1. FeTh2Se5 in C2/c, no. 15: r²SCAN shifted to the HSE06 gap computed energy difference ΔE (absorption onset minus band gap) 0.16 eV, E_onset (direct absorption, α = 10/μm) 2.65 eV, α_direct at λ = 589 nm 1.5 per μm, theoretical maximum power conversion efficiency of a 0.5 μm thick solar cell from direct absorption 18.7 %
2. GeS in P21/m, no. 11: r²SCAN+rVV10 magnitude of the S quadrupole coupling constant 5.74 MHz, highest nuclear quadrupole resonance frequency of sulfur 3.17 MHz
3. In8Ga2Sn in C2/m, no. 12: DFT (r2SCAN) CIE L* 95, CIELAB a* 0.00, b* (CIELAB color) 0.00, C* 0.00
4. SrPtRhO6 in P312, no. 149: DFT (r2SCAN) largest spin magnetic moment in an atom-centered sphere 0.91 μB
5. Ca2ZnMoO6 in R3, no. 146: DFT (r2SCAN) average volume per atom 11.8 Å³ per atom
6. SrMnS2 in P21/c, no. 14: DFT (r2SCAN) C11 104 GPa, C12 29.2 GPa, C13 38.9 GPa, C22 69.0 GPa, C23 33.5 GPa, C33 111 GPa
7. CsNpTaO6 in Imma, no. 74: DFT (r2SCAN) electron mass parallel to the b-axis 2.1 m₀, electron m* (∥ c) 4.9 m₀, me*[100] 8.0 m₀
8. Rb2K2V2O7 in C2/m, no. 12: DFT (r2SCAN) oxygen 2p occupation number per atom 4.9, O 2p-band center vs. VBM (occupied states) -1.54 eV